compound; space group; case; experiment; theory; remark; result
beta-TaNO; -; (001) surface plane, 5.1-Å-thick slab; -; PBE; -; ionisation energy 6.41 eV
scheelite-type PbWO4; I41/a; (001) surface, 8.9 Å film; -; PBE; -; CBM depth below vacuum 3.84 eV
2H-GaS; -; two-dimensional structure, 4-layer; -; PBE+D3(BJ); -; cleavage energy 0.29 J m⁻²
Hg2Al3InSe8; C2; -; -; PBEsol; -; "hole eff. mass (directional harmonic avg.) 0.299 m_0; energy relative to the composition-weighted average of HgIn₂Se₄ and HgAl₂Se₄ in their I4̄ forms 1.417 meV atom⁻¹"
chalcopyrite ZnSnSb₂; -; -; -; r2SCAN; doubtful: it includes the strain energy of another functional's geometry; ΔEf -0.11 eV per atom
CsCl-type CaHg; No. 221; Al dopant on a Hg site (AlHg), substituted fraction x = 1/16; -; PBEsol; -; substitutional energy 0.90 eV
orthorhombic Cs₃OCl; No. 62; (010) surface plane, 9.0-Å-thick slab; -; PBE; -; calculated min. direct gap 1.164 eV
ordered Sn₀.₂₅Ge₀.₇₅C; -; two-dimensional structure; -; PBEsol; -; ionisation energy 4.83 eV
monoclinic ordered HfS₁.₅Se₀.₅; No. 8; -; -; PBE0@PBE; -; calculated bandgap energy 2.38 eV
orthorhombic PtSi; Pnma; (010) surface, 7.2 Å film; bulk PtSi (B31, Pnma): band gap = 0 eV (a metal, no gap); PBEsol; -; calculated bandgap energy 0.00 eV
monoclinic ordered NiSi₀.₂₅Ge₀.₇₅; No. 6; -; -; PBE; -; volume per atom 13.4 Å3/atom
orthorhombic ordered Ga₀.₂Al₀.₈P; No. 44; (100) surface plane, 5.8-Å-thick slab; -; HSE06@PBE; -; calculated bandgap energy 1.05 eV